SOGGA predicts that the (110) surface of TiRuO3 (P21/m) (10.8 Å film) (remark: doubtful: it includes the strain energy of another functional's geometry) has a surface energy of 1.11 J/m2.
HSE06 gives the (100) surface plane of Cd<sub>4</sub>ZnTe<sub>5</sub> (I-4, tetragonal) (thickness t = 5.1 Å) a surface energy of 0.39 J/m2.
MS0 gives the point defect As<sub>O</sub> (site 2 of 4) in Cs<sub>2</sub>Li<sub>2</sub>TiO<sub>4</sub> (P-1, triclinic) (on 1 of 16 sublattice sites) (remark: doubtful: it includes the strain energy of another functional's geometry) an energy of substitution of 5.14 eV.
r2SCAN predicts that Hf substituting for V (site 1 of 2) in CaZrV2O8 (I-4m2) (1 in 6) has an a of 7.042 Å, a c-axis lattice parameter of 6.265 Å, an avg. dopant–NN distance (4 neighbors) of 1.921 Å and a volume change per atom of 2.894 %.
rev-vdW-DF2 gives Sc<sub>3</sub>Zr (P-6m2, hexagonal) a density of states within about 0.2 eV of the Fermi energy of 1.939 states/eV per atom and an average band velocity magnitude at E<sub>F</sub> of 1.968 10⁵ m/s.
HISS gives the (010) surface plane of Ir<sub>5</sub>Rh<sub>4</sub> (Immm, orthorhombic) (thickness t = 8.1 Å) a WF of 4.48 eV.
LDA gives the point defect v<sub>Fe</sub><sup>0</sup> in V<sub>2</sub>Fe<sub>3</sub>Ge (P6<sub>3</sub>/mmc, hexagonal) (36 atoms per supercell, pure elements as reference) (remark: doubtful: it includes the strain energy of another functional's geometry) a defect formation enthalpy ΔH<sub>f</sub> of 1.97 eV.
vdW-DF2 gives the point defect Bi<sub>Sb</sub> in Hf<sub>6</sub>InSb (Pm-3, cubic) (on 1 of 4 sublattice sites) a density of states within about 0.4 eV of the Fermi energy of 1.174 states/eV per atom.
HSE06 gives LiCdBO<sub>3</sub> (P-1, triclinic) a theoretical E<sub>g</sub> of 4.24 eV.
r2SCAN+D3(BJ) predicts that Hf<sub>4</sub>ZrSe<sub>10</sub> (C2/m, monoclinic) has a harmonic average of the effective mass of holes over crystal directions of 0.549 m_0.
SOGGA gives CaRu<sub>2</sub>S<sub>4</sub>O<sub>2</sub> (C2, monoclinic) a density of states within about 0.4 eV of the Fermi energy of 0.634 states/eV per atom.
r2SCAN+rVV10 predicts that Bi substituting for W in scheelite-type BaWO4 (I41/a) (1 in 4) has a total spin magnetic moment of the cell of 1 μB and a maximum local spin moment of 0.263 μB.